compound & system & method & remark & transition level below conduction band (+2/0, between each charge's most stable site) [eV] \\
\hline
oxygen vacancy in amorphous InGaZnO4 (cooling rate 270 K/ps) & model 1 (168 atoms/cell) & DFT (r2SCAN) & a learned potential made the glass; not checked against measurements; the RPA puts such levels lower in energy; corrected for the glass's own relaxation & -0.35 \\